DFT results

| formula | system | method | remark | +1/0 trap level above the silicon valence band edge [eV] |
|---|---|---|---|---|
| interstitial H near the Si(111)/Si3N4 interface | 3.1 Å from interface 2 in a-Si3N4, bonded to 2 Si for q = +1 and to 1 Si for q = -1 | r2SCAN meta-GGA | one site in one model; one charge is only metastable; includes a wider rearrangement of the stack; the H stays a proton, with its electrons on the stack's own atoms; not converged with the cell's size; the same calculation in HSE06 missed its lab check | 1.45 |